Computed values

[PBEsol + spin-orbit coupling + Landauer transport] S at the symmetric Σ3 (111)[1-10] tilt GB in body-centered cubic W, at interstitial sites, 1.44 atoms nm⁻² of solute (remark: the same calculation in r2SCAN missed its lab check on pure metals' clean boundaries; may not be converged): specific resistance added to the clean boundary's = -0.16 fΩ m², specific resistance = 1.29 fΩ m², mean electron reflection probability = 50.4 %, Landauer conductance per area = 0.3918 ×10¹⁵ S/m²
[r2SCAN + Landauer transport] Si impurity at the Σ19 (331)/[1-10] symmetric tilt boundary of fcc Cu, on Cu sites, solute coverage 0.9 atoms/nm² (remark: this method missed its lab check on pure metals' clean boundaries; may not be converged): specific resistance added to the clean boundary's = 0.005 fΩ m², specific resistance = 0.260 fΩ m², mean electron reflection probability = 23.1 %, Landauer conductance per area = 0.8892 ×10¹⁵ S/m²